We ran r²SCAN on ordered Hg0.8Cd0.2F2 (I4/m, tetragonal) and found that its n-type DOS effective mass is 0.34 m_e, its conduction band effective density of states Nc at room temperature is 5e+18 per cm³, its ΔE to next CB is 3.62 eV, its hole effective mass is 9.1 m_e, its density of states effective mass of holes is 12 m_e and its valence band effective density of states Nv at room temperature is 1.1e+21 per cm³.
When Sn3Zn2O8 (P63mc, hexagonal) is calculated with r²SCAN, the n-type DOS effective mass is 0.25 m_e, the conduction band effective density of states Nc at room temperature is 3.1e+18 per cm³, the ΔE to next CB is 2.00 eV, the hole effective mass is 8.7 m_e, the density of states effective mass of holes is 21 m_e and the valence band effective density of states Nv at room temperature is 2.3e+21 per cm³.
We ran r2SCAN+rVV10 on barium titanium selenide (BaTiSe3) (Cc, monoclinic) and found that its n-type DOS effective mass is 0.83 m_e, its conduction band effective density of states Nc at room temperature is 1.9e+19 per cm³, its ΔE to next CB is 0.84 eV, its hole effective mass is 0.68 m_e, its density of states effective mass of holes is 0.83 m_e and its valence band effective density of states Nv at room temperature is 1.9e+19 per cm³.
When C6H5Cu2N5 (P21/c) is calculated with r2SCAN+rVV10, the n-type DOS effective mass is 24 m_e, the conduction band effective density of states Nc at room temperature is 3e+21 per cm³, the ΔE to next CB is 0.00 eV, the hole effective mass is 4.0 m_e, the density of states effective mass of holes is 6.0 m_e and the valence band effective density of states Nv at room temperature is 3.6e+20 per cm³.
We ran r2SCAN+rVV10 on In2La2BaSe7 (Pbam, orthorhombic) and found that its n-type DOS effective mass is 0.20 m_e, its conduction band effective density of states Nc at room temperature is 2.2e+18 per cm³, its ΔE to next CB is 0.31 eV, its hole effective mass is 0.58 m_e, its density of states effective mass of holes is 0.74 m_e and its valence band effective density of states Nv at room temperature is 1.6e+19 per cm³.
We ran r2SCAN+rVV10 on C11H14O5 (P21) and found that its n-type DOS effective mass is 2.1 m_e, its conduction band effective density of states Nc at room temperature is 7.5e+19 per cm³, its ΔE to next CB is 0.11 eV, its hole effective mass is 13 m_e, its density of states effective mass of holes is 9.8 m_e and its valence band effective density of states Nv at room temperature is 7.7e+20 per cm³.
When ZrAg2Tl2S4 (C2/m, monoclinic) is calculated with r²SCAN, the n-type DOS effective mass is 1.2 m_e, the conduction band effective density of states Nc at room temperature is 3.2e+19 per cm³, the ΔE to next CB is 0.53 eV, the hole effective mass is 0.85 m_e, the density of states effective mass of holes is 1.6 m_e and the valence band effective density of states Nv at room temperature is 5e+19 per cm³.
We ran r²SCAN on K2B4O9H4 (Pbcn, orthorhombic) and found that its n-type DOS effective mass is 0.64 m_e, its conduction band effective density of states Nc at room temperature is 1.3e+19 per cm³, its ΔE to next CB is 0.49 eV, its hole effective mass is 18 m_e, its density of states effective mass of holes is 11 m_e and its valence band effective density of states Nv at room temperature is 8.9e+20 per cm³.
When gadolinium disilicate (Gd2Si2O7) (P41212, tetragonal) is calculated with r²SCAN, the n-type DOS effective mass is 28 m_e, the conduction band effective density of states Nc at room temperature is 3.7e+21 per cm³, the gap to the next-higher conduction band in the same spin channel is 0.00 eV, the hole effective mass is 3.8 m_e, the density of states effective mass of holes is 7.7 m_e and the valence band effective density of states Nv at room temperature is 5.4e+20 per cm³.
We ran r²SCAN on Li3IrH4 (Cmcm) and found that its n-type DOS effective mass is 0.56 m_e, its conduction band effective density of states Nc at room temperature is 1.1e+19 per cm³, its ΔE to next CB is 0.35 eV, its hole effective mass is 0.28 m_e, its density of states effective mass of holes is 6.8 m_e and its valence band effective density of states Nv at room temperature is 4.5e+20 per cm³.
When GdNaFr2I6 (Fm-3m, cubic) is calculated with r2SCAN+rVV10, the n-type DOS effective mass is 25 m_e, the conduction band effective density of states Nc at room temperature is 3.2e+21 per cm³, the gap to the next-higher conduction band in the same spin channel is 0.04 eV, the energy offset to the CBM of the other spin channel is 0.72 eV, the hole effective mass is 1.3 m_e and the density of states effective mass of holes is 5.1 m_e.
We ran r²SCAN on TiAgCsF6 (P312, trigonal) and found that its n-type DOS effective mass is 14 m_e, its conduction band effective density of states Nc at room temperature is 1.3e+21 per cm³, its ΔE to next CB is 0.05 eV, its hole effective mass is 32 m_e, its density of states effective mass of holes is 30 m_e and its valence band effective density of states Nv at room temperature is 4.1e+21 per cm³.
We ran r2SCAN+rVV10 on HfAgRbTe3 (P21/m, monoclinic) and found that its n-type DOS effective mass is 1.2 m_e, its conduction band effective density of states Nc at room temperature is 3.2e+19 per cm³, its ΔE to next CB is 0.20 eV, its hole effective mass is 0.43 m_e, its density of states effective mass of holes is 0.79 m_e and its valence band effective density of states Nv at room temperature is 1.8e+19 per cm³.
When VCrLiO4 (Imma, orthorhombic) is calculated with r2SCAN+U, the n-type DOS effective mass is 3.7 m_e, the conduction band effective density of states Nc at room temperature is 1.8e+20 per cm³, the gap to the next-higher conduction band in the same spin channel is 0.12 eV, the hole effective mass is 7.7 m_e, the density of states effective mass of holes is 5.6 m_e and the valence band effective density of states Nv at room temperature is 3.4e+20 per cm³.
When TlCoScCl6 (C2) is calculated with r2SCAN+U+rVV10, the n-type DOS effective mass is 16 m_e, the conduction band effective density of states Nc at room temperature is 1.6e+21 per cm³, the gap to the next-higher conduction band in the same spin channel is 0.49 eV, the hole effective mass is 1.6 m_e, the density of states effective mass of holes is 2.8 m_e and the valence band effective density of states Nv at room temperature is 1.2e+20 per cm³.
When CoYbRbO3 (Cmcm, orthorhombic) is calculated with r2SCAN+U, the n-type DOS effective mass is 23 m_e, the conduction band effective density of states Nc at room temperature is 2.8e+21 per cm³, the gap to the next-higher conduction band in the same spin channel is 0.00 eV, the hole effective mass is 2.5 m_e, the density of states effective mass of holes is 4.3 m_e and the valence band effective density of states Nv at room temperature is 2.2e+20 per cm³.
We ran r2SCAN+rVV10 on CsTlPdBr4 (Pmmm) and found that its n-type DOS effective mass is 1.5 m_e, its conduction band effective density of states Nc at room temperature is 4.4e+19 per cm³, its ΔE to next CB is 3.11 eV, its hole effective mass is 2.9 m_e, its density of states effective mass of holes is 6.0 m_e and its valence band effective density of states Nv at room temperature is 3.7e+20 per cm³.
When NaLaBe2H8 (P-3) is calculated with r²SCAN, the n-type DOS effective mass is 7.0 m_e, the conduction band effective density of states Nc at room temperature is 4.7e+20 per cm³, the ΔE to next CB is 0.00 eV, the hole effective mass is 1.7 m_e, the density of states effective mass of holes is 7.8 m_e and the valence band effective density of states Nv at room temperature is 5.5e+20 per cm³.
When Ni2Ag3F7 (I4/mmm, tetragonal) is calculated with r2SCAN+U, the n-type DOS effective mass is 0.47 m_e, the conduction band effective density of states Nc at room temperature is 8.2e+18 per cm³, the gap to the next-higher conduction band in the same spin channel is 1.69 eV, the hole effective mass is 15 m_e, the density of states effective mass of holes is 21 m_e and the valence band effective density of states Nv at room temperature is 2.4e+21 per cm³.
We ran r2SCAN+rVV10 on TbSmBr3 (C2/m, monoclinic) and found that its n-type DOS effective mass is 4.7 m_e, its conduction band effective density of states Nc at room temperature is 2.6e+20 per cm³, its ΔE to next CB is 0.03 eV, its hole effective mass is 2.8 m_e, its density of states effective mass of holes is 5.5 m_e and its valence band effective density of states Nv at room temperature is 3.3e+20 per cm³.
We ran r²SCAN on Li2HfZrRh2Ge2 (P-4m2) and found that its n-type DOS effective mass is 2.9 m_e, its conduction band effective density of states Nc at room temperature is 1.2e+20 per cm³, its ΔE to next CB is 0.00 eV, its hole effective mass is 0.98 m_e, its density of states effective mass of holes is 3.4 m_e and its valence band effective density of states Nv at room temperature is 1.6e+20 per cm³.
We ran r2SCAN+rVV10 on C3H8N2S2 (P21/c, monoclinic) and found that its n-type DOS effective mass is 2.2 m_e, its conduction band effective density of states Nc at room temperature is 8e+19 per cm³, its ΔE to next CB is 0.02 eV, its hole effective mass is 17 m_e, its density of states effective mass of holes is 20 m_e and its valence band effective density of states Nv at room temperature is 2.2e+21 per cm³.
When Ga2BaAs2 (P2/m, monoclinic) is calculated with r2SCAN+rVV10, the n-type DOS effective mass is 0.61 m_e, the conduction band effective density of states Nc at room temperature is 1.2e+19 per cm³, the ΔE to next CB is 0.09 eV, the hole effective mass is 0.22 m_e, the density of states effective mass of holes is 0.26 m_e and the valence band effective density of states Nv at room temperature is 3.3e+18 per cm³.
When ZrGa3Cl7 (Cm, monoclinic) is calculated with r2SCAN+rVV10, the n-type DOS effective mass is 8.7 m_e, the conduction band effective density of states Nc at room temperature is 6.5e+20 per cm³, the ΔE to next CB is 0.01 eV, the hole effective mass is 1.3 m_e, the density of states effective mass of holes is 2.7 m_e and the valence band effective density of states Nv at room temperature is 1.1e+20 per cm³.